* zircon-type hafnium silicate, V(Hf)–Hᵢ center, charge 0, spin 1/2, about C1 symmetry, nucleus: Hf with 8 O at 1.99 to 2.40 Å, 2.4 Å from the atom with the most spin: PBEsol on HSE06 geometries (remark: this charge is never the stable one) ∫(ρ↑ − ρ↓) dV over the atom's Voronoi cell -0.007 electrons